Calculated properties

HSE06 hybrid DFT run on K6O2Se(11-20) slab (P-31m), 13.8 Å film finished: computed minimum direct band gap = 1.769 eV
r²SCAN+rVV10 run on Pb6CdTe7 (lead cadmium telluride) (I4/mmm), Ag substituting for Pb (site 2 of 3), 1 in 12 (remark: doubtful: the moment doesn't fit the electron count, so bands are partly filled on this k-mesh) finished: computed widest gap in the density of states around EF = 0.285 eV, computed occupied-unoccupied gap = 0.000 eV
DFT (PBEsol) run on Ga2Al2Sb3P (Pm) finished: average distance from Sb to its 4 nearest neighbors = 2.641 Å, average distance from P to its 4 nearest neighbors = 2.428 Å
DFT-LDA run on RbAgHgSe2 (rubidium silver mercury selenide) (C2/m), Cd substituting for Ag, 1 in 6 (remark: doubtful: it includes the strain energy of another functional's geometry) finished: ΔE_sub = -0.21 eV